## AgCuCoSn (space group Pmmm)
PET-OMat-S (machine-learned potential) results
Hill shear modulus: 34.69 GPa
VRH Young's modulus: 94.61 GPa
Hill-averaged Poisson ratio: 0.363
longitudinal wave velocity of the polycrystalline aggregate: 4.130 km s⁻¹
transverse sound velocity vt of the polycrystalline aggregate: 1.913 km s⁻¹
Debye temperature from elastic constants: 258.5 K

## Fe8Co (space group I4/mmm)
PET-OMat-S (machine-learned potential) results
Hill shear modulus: 84.46 GPa
VRH Young's modulus: 210.6 GPa
elastic modulus C11: 220.8 GPa
elastic modulus C12: 99.06 GPa
elastic modulus C13: 97.76 GPa
elastic modulus C33: 217.9 GPa

## TlRhS2 (space group R3m)
BEEF-vdW results
Hill shear modulus: 23.98 GPa
VRH Young's modulus: 63.69 GPa
elastic modulus C11: 116.6 GPa
elastic modulus C12: 44.98 GPa
elastic modulus C13: 39.97 GPa
elastic modulus C33: 81.47 GPa

## HfCoSi (space group R-3m)
SevenNet-l3i5 (machine-learned potential) results
Hill shear modulus: 35.29 GPa
VRH Young's modulus: 97.95 GPa
elastic modulus C11: 192.2 GPa
elastic modulus C12: 135.0 GPa
elastic modulus C13: 121.5 GPa
elastic modulus C33: 174.5 GPa

## Li3NbS3Se (space group R3m)
PET-OMat-S (machine-learned potential) results
Hill shear modulus: 6.38 GPa
VRH Young's modulus: 15.97 GPa
elastic modulus C11: 18.82 GPa
elastic modulus C12: 5.18 GPa
elastic modulus C13: 8.64 GPa
elastic modulus C33: 14.35 GPa

## MgLaPt2Al2 (space group P-3m1)
PET-MAD-S 1.6 (machine-learned potential) results
Hill shear modulus: 31.71 GPa
VRH Young's modulus: 84.18 GPa
elastic modulus C11: 162.4 GPa
elastic modulus C12: 79.42 GPa
elastic modulus C13: 52.31 GPa
elastic modulus C33: 88.21 GPa

## anticotunnite Li2S
r2SCAN results
Hill shear modulus: 24.31 GPa
VRH Young's modulus: 61.13 GPa
ΔE relative to Fm-3m: 58.98 meV per atom
Hill-averaged Poisson ratio: 0.257
longitudinal wave velocity of the polycrystalline aggregate: 6.521 km s⁻¹

## YGeTaO6 (space group P-31c)
PBEsol results
Hill shear modulus: 75.19 GPa
VRH Young's modulus: 195.9 GPa
elastic modulus C11: 315.6 GPa
elastic modulus C12: 146.5 GPa
elastic modulus C13: 108.9 GPa